Simulation summary

Sr3In4O9 in R32 by SevenNet-l3i5 (machine-learned potential) -> G_VRH 38.90 GPa, E_Hill 104.6 GPa, elastic tensor component C11 187.1 GPa, elastic tensor component C12 93.39 GPa, elastic tensor component C13 58.27 GPa, elastic tensor component C33 213.9 GPa
Y4Lu in I4/m, #87 by PET-OMAD-S (machine-learned potential) -> G_VRH 20.88 GPa, E_Hill 53.09 GPa, elastic tensor component C11 61.67 GPa, elastic tensor component C12 24.56 GPa, elastic tensor component C13 29.59 GPa, elastic tensor component C33 57.40 GPa